Simulation summary

With SevenNet-l3i5 (machine-learned potential), we obtain for triclinic SnPbCd2Br4I4 (space group P-1) (remark: doubtful: it includes the strain energy of another functional's geometry) an energy of mixing from PbCdBr2I2 and SnCdBr2I2 in the C2/m structure of 0.129 meV/atom.